According to PET-MAD-S 1.6 (machine-learned potential), Sn2SiGe5 (#8) (+1% (001) biaxial strain) has a V/N of 26 Å^3/atom.
According to r2SCAN, Sr3Al2As3P (C2) (-2.4% uniaxial strain along [100]) has a V/N of 26 Å^3/atom.
According to rev-vdW-DF2, Pb5SSe2Te2 (I4mm) has a V/N of 31 Å^3/atom.
At the PBEsol level, ScGaN2 (#1) shows a V/N of 13 Å^3/atom.